Computed values

With RPBE, we obtain for the Ta-decorated (11-24)[1-100] symmetric tilt grain boundary in hcp Ru (number of solute atoms per unit GB area = 1.55 nm⁻²) (remark: the same calculation in r2SCAN missed its lab check) an impurity segregation energy at its preferred segregation site, relative to its preferred site in bulk ruthenium (negative if bound) of -0.42 eV.